First-principles data

amorphous InGaO_x (In/Ga = 1/5), Ga atom (bonded to 4 O at 1.83 to 1.86 Å), defect-free, quenched sample 4 by HSE06 on r²SCAN geometries (remark: such values missed their lab check; a learned potential made the glass; the sign means little, as η is near 1) -> C_Q (e²qQ/h) of ⁷¹Ga 15.1 MHz
amorphous Ga-Zn oxide (Ga:Zn = 1:1), Ga atom (bonded to 5 O; 2.27 Å from the defect) at interstitial H (charge +1; as a hydroxyl; nearest metals Zn at 2.2 Å, Ga at 2.3 Å, Zn at 2.4 Å, Zn at 2.6 Å and Ga at 2.6 Å) by LAK on r²SCAN geometries (remark: such values missed their lab check; a learned potential made the glass) -> C_Q (e²qQ/h) of ⁷¹Ga -10.4 MHz
amorphous Ga-Zn oxide (Ga:Zn = 5:1), Ga atom (bonded to 5 O at 1.89 to 2.08 Å), defect-free, quenched sample 8 by HSE06 on r²SCAN geometries (remark: such values missed their lab check; a learned potential made the glass) -> C_Q (e²qQ/h) of ⁷¹Ga 19.3 MHz
amorphous GaZnO_x (Ga/Zn = 2/1), Ga atom (bonded to 5 O; 2.48 Å from the defect) at interstitial H (charge +1; as a hydroxyl; nearest metals Ga at 2.5 Å, Ga at 2.6 Å, Ga at 2.7 Å, Zn at 2.9 Å and Ga at 2.9 Å) by LAK on r²SCAN geometries (remark: such values missed their lab check; a learned potential made the glass; includes a lasting rearrangement of the glass) -> C_Q (e²qQ/h) of ⁷¹Ga 10.4 MHz
amorphous form of Ga2O3, Ga atom (bonded to 4 O; to 5 O without the defect; 2.95 Å from the defect) at interstitial H (charge +1; as a hydroxyl; nearest metals Ga at 2.4 Å, Ga at 2.5 Å, Ga at 2.5 Å, Ga at 2.6 Å and Ga at 3.0 Å) by LAK on r²SCAN geometries (remark: such values missed their lab check; a learned potential made the glass) -> C_Q (e²qQ/h) of ⁷¹Ga -18.7 MHz
amorphous InGaO_x (In/Ga = 1/2), Ga atom (bonded to 4 O at 1.81 to 1.91 Å) (the lower in coupling of 2 such), defect-free, quenched sample 4 by r2SCAN (remark: such values missed their lab check; a learned potential made the glass) -> C_Q (e²qQ/h) of ⁷¹Ga -18.0 MHz, quadrupolar asymmetry parameter η_Q 0.59
a-InGaZnO (In:Ga:Zn = 1:4:1), Ga atom (bonded to 4 O; 3.38 Å from the defect) at an O vacancy holding one H (charge -1; as H on metal; the missing O was bonded to 3 Ga; nearest metals Ga at 1.6 Å, Ga at 1.7 Å, Ga at 2.1 Å, Ga at 3.4 Å and Ga at 3.5 Å) by LAK on r²SCAN geometries (remark: such values missed their lab check; a learned potential made the glass; metals trap two of the electrons, and in HSE06 such forms are almost never as stable as charge +1) -> C_Q (e²qQ/h) of ⁷¹Ga -16.2 MHz
amorphous In-Ga-Zn oxide (In:Ga:Zn = 2:3:1), Ga atom (bonded to 4 O; to 5 O without the defect; 3.83 Å from the defect) at an O vacancy (charge +2; the missing O was bonded to 1 In, 1 Ga and 1 Zn; nearest metals Zn at 1.7 Å, Ga at 1.9 Å, In at 2.3 Å, Ga at 3.5 Å and Ga at 3.8 Å) by HSE06 on r²SCAN geometries (remark: such values missed their lab check; a learned potential made the glass) -> C_Q (e²qQ/h) of ⁷¹Ga 23.4 MHz